{"compound": "ordered ZnS₀.₂Se₀.₄Te₀.₄", "space_group": "#160", "system": "-1.2% uniaxial strain along [11-20]", "method": "PET-MAD-S 1.6 (machine-learned potential)", "strain energy per atom [meV/atom]": 0.883, "uniaxial stress (tension positive) [GPa]": -0.943}
{"compound": "ordered W₀.₅Mo₀.₅Se₂", "system": "nanosheet, +2.4% uniaxial strain in its plane, at right angles to a shortest lattice vector", "method": "PBEsol", "strain energy per atom [meV/atom]": 5.983, "uniaxial stress (tension positive) [N/m]": 2.655}
{"compound": "TiVSi2", "space_group": "Pmm2", "system": "+1.2% biaxial strain in the (010) plane", "method": "MACE-MPA-0 (machine-learned potential)", "strain energy per atom [meV/atom]": 1.981, "half-trace of the in-plane stress tensor (compression negative) [GPa]": 1.910}
{"compound": "orthorhombic distrontium silicide", "space_group": "#62", "system": "+1.5% biaxial strain in the (010) plane", "method": "PET-MAD-S 1.6 (machine-learned potential)", "strain energy per atom [meV/atom]": 2.736, "half-trace of the in-plane stress tensor (compression negative) [GPa]": 0.885}